When the band of the rock of CH3 bonded to Si (the highest in wavenumber of 3 such; 3 modes per cell) at the reacting site after the step O-H* + SiMe3(NMe2) → O-SiMe3* + HNMe2 on α-quartz SiO2(10-10) with 7.6 vicinal silanols per nm² (1.3 nm² cell) is calculated with rev-vdW-DF2 (remark: not checked against measurements; the product may have lower forms), the I_IR per cell (E ⊥ surface) is 79 km/mol.